Calculated properties

Within r²SCAN+U, F6 Ge1 Mn1 Na2 (No. 146) is found to have a K/G of 3.54, a v_l of 4.46 km/s, a S-wave velocity V_S of 2.02 km/s, a Debye sound velocity v_D of 2.28 km/s, a Θ_D of 284 K and a κ_ph,min of 0.83 W/(m K).

Within r²SCAN+U, Al2 Cr1 La3 O9 (No. 164) is found to have a La 5d electron count per atom (filled states) of 1.1, an occupied La 5d band centre relative to the VBM of -3.67 eV, a La 4f electron count per atom (filled states) of 0.2, an occupied La 4f band centre relative to the VBM of -2.62 eV, an Al 3p electron count per atom (filled states) of 0.6 and an occupied Al 3p band centre relative to the VBM of -4.96 eV.

Ir1 Si3 Y2 (No. 194) was studied in DFT-r2SCAN, where its enthalpy of formation equals -1.01 eV/atom.

Within r²SCAN+U, Fe1 Gd1 O6 Te1 (No. 163) is found to have an E_hull of 0.0 meV atom⁻¹, a mass per unit volume of 6.32 g/cm3 and a formation energy with SOC of -2.158 eV/atom.